{"formula": "monoclinic Mg2HgSe3", "sg": "Cc", "case": "temperature: 300, mass of: Hg, mass: 112.4", "xc": "Boltzmann equation in r2SCAN+rVV10, with Hg's mass set to 112.4", "r2SCAN BTE 4ph share of heat-carrying phonon scattering at T = 300 K with mass substitution on one element [%]": 28.0, "κ-weighted median phonon MFP at 300 K with mass substitution on one element (Boltzmann transport, r2SCAN meta-GGA) [nm]": 44.2, "lattice thermal conductivity along the a axis at 300 K from the Boltzmann transport equation in r2SCAN with the atomic mass of one element changed [W/(m·K)]": 1.66, "κ_l,b (300 K, BTE, r2SCAN, mass substitution on one element) [W/(m·K)]": 1.47, "c-axis lattice thermal conductivity at 300 K from the Boltzmann transport equation in r2SCAN with the atomic mass of one element altered [W/(m·K)]": 1.80}